Simulation summary

FeCo2 [P-3m1], (11-20) surface, 3.7 Å film | PBEsol (remark: doubtful) | average DOS within approximately ±0.2 eV of the Fermi level 1.168 states/eV per atom | spin polarisation near the Fermi level -67.38 %
Al2Cu, (110) film, film thickness ~8 Å | PBE (remark: doubtful) | average DOS within approximately ±0.2 eV of the Fermi level 0.538 states/eV per atom
SrLaAlO4 [I4mm], Pb substituting for Al, 1 in 5 | RPBE (remark: doubtful: it includes the strain energy of another functional's geometry) | substitution energy E_sub 8.55 eV
WGeSi(100) surface [#107], 6.6 Å slab | PBE | work function φ 4.82 eV